Task: estimate the r2SCAN + one-dimensional multiphonon theory with HSE06 coupling result for substitutional manganese on the boron site in BN (boron nitride) (F-43m) (spin-polarized, total moment 4 μB at charge state 0 and 5 μB at charge state -1) (remark: from an extrapolated curve; other routes probably dominate; such values missed their lab check badly, and real capture can be far faster).
Answer: direct multiphonon capture cross-section at 300 K (hole capture at charge -1) 5.2e-22 cm²

Q: What does HISS + one-dimensional multiphonon theory with HSE06 coupling give for a substitutional tin atom paired with a substitutional sulfur atom in Ge (germanium) (spin-polarized, total moment 1 μB at charge state +1 and 0 μB at charge state 0) (remark: it has rearranged away from the named sites; one vibration describes it poorly; such values missed their lab check badly, and real capture can be far faster)?
A: The direct multiphonon capture cross-section at 300 K (hole capture at charge 0) is 3.8e-14 cm².